Calculated properties

| crystal | symmetry | system | method | solution energy of Cd on the Ta site [eV] | E_sol(Cd_Ta) at the solubility limit [eV] | misfit volume of substitutional cadmium on the tantalum sublattice [Å3] |
|---|---|---|---|---|---|---|
| Ta₅Si₃N | P6₃/mcm | cadmium dissolved at low concentration | r²SCAN | 2.26 | 2.26 | 3.2 |
| Ta₄CN | C2/m | cadmium dissolved at low concentration | r²SCAN | 2.16 | 2.16 | 3.2 |